Mn3Co4Al (I4/mmm) was studied in r²SCAN, where its volume equals 11 Å³ per atom.

Sc6Co2Si (P-62m) was studied in r²SCAN, where its volume equals 20 Å³ per atom.

La3AlGe (Pmc21) was studied in r²SCAN, where its volume equals 30 Å³ per atom.

Ti5Te8 (C2/m) was studied in r²SCAN, where its volume equals 26 Å³ per atom.